We ran hybrid DFT (HSE06) on a substitutional Sr impurity at the Ag site in CaAgScS$_{3}$ (space group P2$_{1}$/m) and found that its transition level above valence band (+1/0) is 1.54 eV and its transition level below conduction band (+1/0) is 0.02 eV.
We ran r²SCAN with HSE06 band edges on Al on Si's site in Ag2BeSiS4 (space group I-4) and found that its transition level above valence band (0/-1) is 0.21 eV and its transition level below conduction band (0/-1) is 3.17 eV.
When a H interstitial in actinium(III) chloride (AcCl$_{3}$) (space group P6$_{3}$/m) is calculated with r²SCAN+rVV10 with HSE06 band edges, the transition level above valence band (+1/-1) is 3.91 eV and the transition level below conduction band (+1/-1) is 2.46 eV.
We ran DFT (r2SCAN) on the C-S pair ($\mathrm{C_{O}}$–$\mathrm{S_{O}}$) in baddeleyite-type hafnium(IV) oxide (remark: C_O–S_O(+4) may not be converged; a level of C_O–S_O may be missing) and found that its transition level above valence band (+4/+2) is 1.67 eV.
When a P interstitial in β-trisilicon tetranitride is calculated with r²SCAN with HSE06 band edges, the transition level above valence band (+2/+1) is 1.59 eV, the transition level below conduction band (+2/+1) is 4.18 eV, the transition level above valence band (+1/0) is 2.18 eV, the transition level below conduction band (+1/0) is 3.59 eV, the transition level above valence band (0/-1) is 3.21 eV and the transition level below conduction band (0/-1) is 2.56 eV.
When an Al vacancy in defect chalcopyrite CdAl$_{2}$Te$_{4}$ (2b (0, 0, 0.5)) is calculated with hybrid DFT (HSE06) (remark: further charges may be stable), the transition level above valence band (-1/-2) is 1.24 eV, the transition level below conduction band (-1/-2) is 1.34 eV, the transition level above valence band (-2/-3) is 1.61 eV and the transition level below conduction band (-2/-3) is 0.96 eV.
When a substitutional Li impurity at the Zn site in ordered Cd$_{0.8}$Zn$_{0.2}$Te (space group R3m) is calculated with r²SCAN+rVV10 with HSE06 band edges, the transition level above valence band (0/-1) is 0.06 eV and the transition level below conduction band (0/-1) is 1.51 eV.
We ran hybrid DFT (HSE06) on Si vacancy in AlSiSe3 (space group P-31m) (remark: further charges may be stable) and found that its transition level above valence band (0/-2) is 1.28 eV and its transition level below conduction band (0/-2) is 1.23 eV.